orthorhombic NaInH4 (space group Cmcm, #63)
functional: PET-MAD-S 1.6+D3(BJ) (machine-learned potential)
E_form: 0.0 eV atom⁻¹

trigonal AgNiSb2 (space group P-3m1, #164)
functional: GGA-PBEsol
E_form: -0.1 eV atom⁻¹